According to PBE+U, monoclinic In₄IrGd [P2₁/m, monoclinic] has an E_form of -0.37 eV/atom.

At the MACE-MPA-0 (machine-learned potential) level, tetragonal Au₃PtCo₂Fe₂ [P4mm, tetragonal] shows an E_form of 0.05 eV/atom.

According to GGA-PBEsol, hexagonal CdZnAsCl [P-6m2, hexagonal] has an E_form of -0.23 eV/atom.

At the GGA-PBE level, tetragonal LaSi₂NbO₈ [I-4m2, tetragonal] shows an E_form of -2.75 eV/atom.

According to DFT-LDA, rhombohedral Ga₂Se₂Te [R3m, rhombohedral] has an E_form of -0.37 eV/atom.

According to RPBE, TiAlB4 [Pmmm] (remark: doubtful: it includes the strain energy of another functional's geometry) has an E_form of -0.52 eV/atom.

At the rSCAN level, tetragonal CTiO₄ [I4₁/amd, tetragonal] (remark: doubtful: it includes the strain energy of another functional's geometry) shows an E_form of -2.18 eV/atom.

According to GGA-PBE, tetragonal Nb₂CdSe₆ [P4₂/mnm, tetragonal] has an E_form of -0.48 eV/atom.